Calculated properties

a shorted capacitor of polar (Pca21) Hf0.5Zr0.5O2 (001) between W(110) electrodes, 8 cation planes thick, ordered alloy, bcc W strained to fit the film, abrupt single-domain model, polarization counted from cubic fluorite, with 1/2 O removed for each outermost cation at its top interface, polarized away from the top interface, at the interface that the polarization points away from / r2SCAN+rVV10 (remark: not checked against measurements) / O(film)–W(electrode) contacts per unit interface area 8.8 per nm² / shortest O(film)–W(electrode) distance 2.05 Å / ⟨d⟩ of O(film)–W(electrode) contacts 2.16 Å / Hf(film)–W(electrode) contacts per unit interface area 16.4 per nm² / shortest Hf(film)–W(electrode) distance 2.78 Å / ⟨d⟩ of Hf(film)–W(electrode) contacts 3.49 Å